Calculated properties

ZnTe (P6222) was studied in GGA-PBEsol, where its lowest q = 0 optical phonon frequency ν_opt (minus sign if imaginary) equals 45.48 cm^-1.

Sn2GeSi3N8 (Pm, No. 6) was studied in GGA-PBE, where its lowest q = 0 optical phonon frequency ν_opt (minus sign if imaginary) equals 86.49 cm^-1.

AlRuBi2O6 (P4/mmm, No. 123) was studied in MACE-MPA-0 (machine-learned potential), where its lowest q = 0 optical phonon frequency ν_opt (minus sign if imaginary) equals -177.1 cm^-1.

Within GGA-PBEsol, SnTh2 (I4/mcm, No. 140) is found to have a lowest q = 0 optical phonon frequency ν_opt (minus sign if imaginary) of 67.02 cm^-1.

Ti3TaCo8 (R3m) was studied in SevenNet-l3i5 (machine-learned potential), where its lowest q = 0 optical phonon frequency ν_opt (minus sign if imaginary) equals 52.66 cm^-1.

Tl2SeBr6 (Fm-3m, No. 225) was studied in SevenNet-0 (machine-learned potential), where its lowest q = 0 optical phonon frequency ν_opt (minus sign if imaginary) equals -27.57 cm^-1.

IrAsS (Pmn21, No. 31) was studied in PET-MAD-S 1.6 (machine-learned potential), where its lowest q = 0 optical phonon frequency ν_opt (minus sign if imaginary) equals 112.5 cm^-1.

AlBNAs (R3m, No. 160) ((0001) biaxial strain, ε = -1.5%) was studied in GGA-PBEsol, where its lowest q = 0 optical phonon frequency ν_opt (minus sign if imaginary) equals 151.9 cm^-1.